Computed values

the hcp Ru(0001) / 11 atomic planes of N-terminated rock-salt TiN(111) / hcp Ru(0001) junction, listed from the bottom up, matched at 9:7:9 surface cells, strained by up to 1.6%, each crystal's close-packed rows turned from the last one's by 19° then 19° by r2SCAN (remark: an idealized interface) → areal Bader charge density of the bottom Ru 4.6 e/nm², TiN net Bader charge per unit interface area -9.1 e/nm², net Bader charge per unit area of the upper Ru 4.6 e/nm²
hcp Ru(0001) / ~10 Å melt-quenched TaN / hcp Ru(0001) junction, minimum-energy sample out of 3 small ones, bottom layer first, close-packed directions ∥ by r2SCAN (remark: a learned potential made the glass) → areal Bader charge density of the bottom Ru -0.3 e/nm², TaN net Bader charge per unit interface area 5.2 e/nm², net Bader charge per unit area of the upper Ru -4.9 e/nm²
hcp Ru(0001) / 4 atomic planes of bcc Ta(110) / hcp Ru(0001) junction, bottom-up layer order, 11:9:11 surface meshes in the common cell, largest strain 0.1%, in-plane misorientation of close-packed rows 5° between layers 1 and 2 and 5° between layers 2 and 3 by r2SCAN (remark: an idealized interface) → areal Bader charge density of the bottom Ru -5.3 e/nm², net Bader charge of the Ta normalized to interface area 10.6 e/nm², net Bader charge per unit area of the upper Ru -5.3 e/nm²